Calculations on tetrakis(dimethylamido)zirconium adsorbed on a full inhibitor layer of bis(dimethylamino)dimethylsilane (bound by SiMe2(NMe2)2 → SiC4H12N* + C2H6N*; 1.1 per nm²) on bare TiN(100) surface (cell footprint 1.78 nm²) with transition-state theory on r²SCAN+rVV10 (remark: not checked against measurements; with estimated vibrations) yield an activation energy for molecular desorption from the Arrhenius equation at 250 °C of 0.75 eV, a log10 of the pre-exponential factor for molecular desorption in s⁻¹ at 250 °C of 19.0, a log10[k_des,mol (s⁻¹)] at 150 °C of 10.0, a log10[k_des,mol (s⁻¹)] at 250 °C of 11.7 and a log10[k_des,mol (s⁻¹)] at 350 °C of 12.9.